- hydrogen interstitial (H_i) in low-density amorphous InGaZnO4, density 4.75 g/cc, charge state q = -1, H with one Zn neighbor at 1.72 Å, In neighbors at 2.20 and 2.21 Å and the closest O 2.37 Å away: r2SCAN (remark: a learned potential made the glass; this method's wavenumbers just missed their lab check) highest harmonic wavenumber of H 1331 cm-1, Bader charge of H -0.48 e